First-principles data

## GaN (space group P63mc), wurtzite structure, in tension along [2-1-10], other stresses relaxed
PBEsol results
remark: the same calculation in r2SCAN missed its lab check
ideal tensile strength σ_ideal at the first Cauchy stress maximum: 36.6 GPa

## Mo (space group Im-3m), tensile loading in the [211] direction, uniaxial stress state
RPBE results
remark: the same calculation in r2SCAN missed its lab check
ideal tensile strength σ_ideal at the first Cauchy stress maximum: 25.5 GPa

## gallium arsenide GaAs (space group F-43m), ordered alloy with S on 1 of 8 As sites, cell formula Ga8As7S, SG F-43m, charge 0, tensile axis [111], other σ_ij = 0
HSE06 on r²SCAN geometries results
remark: not checked against measurements; a rough estimate, from a coarse k-mesh; earlier instabilities weren't tested
tensile σ_ideal (estimated at r2SCAN ε_peak): 8.86 GPa

## aluminum nitride AlN (space group P63mc), ordered alloy with B on 1 of 6 Al sites, hexagonal wurtzite, P31m-symmetric Al5BN6 cell with no net charge, stretched along [0001], free of lateral and shear stress
HSE06 on r²SCAN geometries results
remark: not checked against measurements; earlier instabilities weren't tested
tensile σ_ideal (estimated at r2SCAN ε_peak): 30.6 GPa